First-principles data

With PBEsol on r2SCAN geometries, we obtain for Hf on Ir's site in amorphous Ir45Ta55 (mean over sites) (remark: not checked against measurements; a learned potential made the glass; only 1 site gave a value; sites were chosen for an easy hop of the host's atom) a vacancy binding energy, Eb, with a neighbouring Ir vacancy (positive if attractive) of -0.01 eV.